| compound | system | method | remark | Gibbs energy barrier at 25 °C (largest rise from the reactants or any minimum reached first) [kJ/mol] |
|---|---|---|---|---|
| solution-phase Si-Si bond oxidation of Si(SiH3)2(OH)-SiH3 (Si cluster model, oxidizer: H2O2, solvent: water) | 1 further explicit water, etchant at 1 mol/L, an alternative to the lowest path found, one-step oxidation | ωB97M-V/C-PCM//B3LYP-D4 | this method missed its lab check; probably too high, as this functional overestimates saddles with a long O-O bond | 135.9 |
| aqueous hydrolysis of the silicon model compound Si(OH)3-SiH3 at the Si-Si bond | associative reaction in pure water with 6 more waters included explicitly, alternative to the lowest route found | r²SCAN-D4/SMD//B3LYP-D4 | this method missed its lab check | 81.4 |